DD-PBE0 on HSE06 geometries run on alpha-aluminum oxide (space group R3̄c), substitutional iron on the aluminum site, charge 0, spin 5/2, about C3 symmetry, nucleus: Al with 6 O at 1.85 to 1.97 Å, 3.56 Å from the atom with the most spin, mean of 3 alike finished: ²⁷Al quadrupolar coupling constant = 2.21 MHz, Voronoi atomic spin population ρ = 0.002 electrons